UFeAl (P-62m): calculated and measured properties

Lattice constant c: calculated: GGA-PBEsol 3.963 Å | measured: 3.992 Å (Fe2P type); 3.981 Å (hexagonal, X-ray diffraction)
Lattice constant a: calculated: GGA-PBEsol 6.425 Å | measured: 6.67 Å (Fe2P type); 6.672 Å (Fe2P type)
Formation energy: calculated: GGA-PBEsol -0.157 eV/atom; PET-OMat-S (machine-learned potential) -0.229 eV/atom; r²SCAN -0.098 eV/atom | measured: -74.1 kJ/mol, or -0.256 eV/atom (formation enthalpy, high-temperature calorimetry)